Computed values

We ran HSE06 hybrid DFT on MgZn<sub>2</sub>Sn<sub>5</sub>O<sub>8</sub> (Pmm2) (remark: doubtful: it includes the strain energy of another functional's geometry) and found that its mixing energy relative to Mg<sub>3</sub>Sn<sub>5</sub>O<sub>8</sub> and Zn<sub>3</sub>Sn<sub>5</sub>O<sub>8</sub> in the P4mm structure is -1.282 meV per atom.